Computed values

* Ti5Mo [P-1], (110) face, film thickness 10.5 Å: r²SCAN+SOC E_vac − EF 3.86 eV
* Nb5W3 [P4/mmm], (110) face, film thickness 4.5 Å: rev-vdW-DF2 E_vac − EF 4.61 eV